With r²SCAN, we obtain for Gd5Lu3O12 (#24) a rms displacement along one axis at 298 K (Gd) of 0.063 Å, a rms displacement along one axis at 298 K (Lu) of 0.064 Å and a rms displacement along one axis at 298 K (O) of 0.076 Å. With r²SCAN, we obtain for Ca3PbH2 (#63) a rms displacement along one axis at 298 K (Ca) of 0.121 Å, a rms displacement along one axis at 298 K (Pb) of 0.113 Å and a rms displacement along one axis at 298 K (H) of 0.154 Å. Calculations on InB5O8(OH)2 (#5) with r²SCAN yield a rms displacement along one axis at 298 K (In) of 0.060 Å, a rms displacement along one axis at 298 K (H) of 0.132 Å, a rms displacement along one axis at 298 K (B) of 0.061 Å and a rms displacement along one axis at 298 K (O) of 0.067 Å. Calculations on GaSiO3 (#162) with r²SCAN yield a rms displacement along one axis at 298 K (Ga) of 0.062 Å, a rms displacement along one axis at 298 K (Si) of 0.057 Å and a rms displacement along one axis at 298 K (O) of 0.065 Å.